Zr single atom + V_S(top) in free-standing 1T-TiS<sub>2</sub> monolayer, at the lowest-energy site; r2SCAN+rVV10 (remark: the spin state depends on the k-mesh; the atom pulls one of the sheet's from its place; a lower state that displaces an atom of the sheet isn't counted); Hirshfeld spin population of Zr, N↑ − N↓: 0.14 Bohr magnetons; total magnetic moment: 3.99 Bohr magnetons